DFT results

At the HSEsol level, BaCoLa₂ [R3m] shows a theoretical energy gap of 0.0 eV. According to hybrid DFT (HSE06), Mo₃Ni₄Ru₆Ta₃ [Fmm2] has a theoretical energy gap of 0.0 eV. At the DFT (PBEsol) level, Mo substituting for Cr in TaCr2 [Fd-3m] (1 in 16) shows a ΔE_sub of 0.4 eV. At the PBEsol+D3(BJ) level, a neutral missing indium atom in Ca₃InN₃ [P6₃/m] (28 atoms per supercell) shows a total spin moment ms of the cell of 3 μ_B and a maximum atom-resolved spin moment of 0.696 μ_B. According to DFT-LDA, carbon on the nitrogen site (site 6 of 8) in N₆Zn [C2] (doped with 8.33% carbon) has a total spin moment ms of the cell of 1 μ_B and a maximum atom-resolved spin moment of 0.419 μ_B. According to vdW-DF2, a neutral missing tungsten atom in Mn₂SiW [P4/mmm] (32 atoms per supercell) has a maximum atom-resolved spin moment of 0.855 μ_B. At the hybrid DFT (HSE06) level, a neutral missing cadmium atom (site 6 of 6) in Cd₆S₂Se₃Te [P3m1] (48 atoms per supercell) (remark: doubtful) shows a theoretical maximum gap around the Fermi energy of 1.199 eV. According to MACE-MPA-0 (machine-learned potential), gold on the palladium site in BaPPd₂ [I4₁/amd] (1/16 substitution) has a ΔE_sub of 0.2 eV. According to HSE12, Ga₂Sr₂Zn(0 1 0) [C2/m] (film 9.4 angstroms in thickness) has a theoretical energy gap of 0.0 eV. According to hybrid DFT (HSE06), the (100) surface of InCu3Au4Sn4 [C2/m] (19.9 Å film) has a WF of 4.5 eV. At the DFT (PBEsol) level, CsKPdH6 [F-43m] shows an electron band mass of 0.83 m_e. At the DFT (r2SCAN) level, Al₃PtRu₂(1 0 0) [Cmmm] (film 8.4 angstroms in thickness) shows a WF of 4.8 eV. At the DFT (r2SCAN) level, a neutral missing cobalt atom in CoNiO₆Y₂ [R-3] (40-atom supercell, elemental reference states) shows an E_form of 3.5 eV. According to hybrid DFT (HSE06), a (100) film of Sc2Pt5Zn (about 8 Å thick (on the ordered crystal's own axes), with Pd for the outermost Pt) has a theoretical energy gap of 0.0 eV. At the DFT (r2SCAN) level, a neutral Sc vacancy in LaScZn2 [P4/mmm] (32-atom cell) shows a density of states within about 0.4 eV of the Fermi energy of 0.873 states/eV per atom. According to DFT (PBEsol), FeGe₂Nb(1 0 0) [P4/nmm] (film 5.4 angstroms in thickness) has a WF of 4.4 eV.